Calculated properties

Pt at the symmetric Σ17 [001] tilt grain boundary with (530) boundary plane in bcc Mo (0.87 nm² per solute atom) was studied in r2SCAN (remark: this method missed its lab check), where its solute segregation energy to the lowest-energy site from a substitutional site in bulk Mo (negative if bound) equals -1.39 eV. Within RPBE, interfacial Au at coincident Mo(110)/TiN(001) (interfacial solute density of one atom per 0.84 nm², 12:10 surface cells in coincidence at 26.2°, TiN side strained by -1.9% and -4.1%) (remark: not checked against measurements; an idealized interface, with no sites tried inside the TiN) is found to have a solute segregation energy to the lowest-energy site from a substitutional site in bulk Mo (negative if bound) of -1.13 eV. Within r2SCAN, manganese at the coincidence-lattice interface between the (110) face of Mo and the (0001) face of Ru (substitution at the Mo site under greatest compression, one solute per 1.05 nm², 15:16 surface-cell ratio, relative rotation 24.7°, Ru under 3% and 0.9% strain) (remark: not checked against measurements; an idealized interface, with no sites tried inside the Ru) is found to have a dopant or impurity segregation energy, bulk Mo substitutional site as zero (negative if trapped) of -0.14 eV. Within r2SCAN, Hf at the Mo(110)/α-Al2O3(0001) coincidence interface with Al-terminated α-Al2O3 (interfacial solute density of one atom per 0.77 nm², 11:4 surface cells in coincidence at 7.1°, Al2O3 side strained by 2.4% and -3.9%) (remark: not checked against measurements; an idealized interface, with no sites tried inside the Al2O3; the cell's two interfaces act on each other across the thin layer) is found to have a solute segregation energy to the lowest-energy site from a substitutional site in bulk Mo (negative if bound) of -2.00 eV. cobalt at the coincidence-lattice interface between the (110) face of Mo and the (0001) face of Ti (solute coverage 1 atom per 1.05 nm², 15:14 coincidence cell, 0.4° rotation, Ti strained 1.4% and -0.6%) was studied in PBEsol (remark: not checked against measurements; an idealized interface, with no sites tried inside the Ti; the partner has distorted), where its solute segregation energy to the lowest-energy site from a substitutional site in bulk Mo (negative if bound) equals -2.32 eV. Ag at the Mo(110)/β-Si3N4(0001) coincidence interface (interfacial solute density of one atom per 1.05 nm², 15:2 surface cells in coincidence at 19.5°, Si3N4 side strained by 3.6% and 1.5%) was studied in PBEsol (remark: not checked against measurements; an idealized interface, with no sites tried inside the Si3N4), where its solute segregation energy to the lowest-energy site from a substitutional site in bulk Mo (negative if bound) equals -1.12 eV.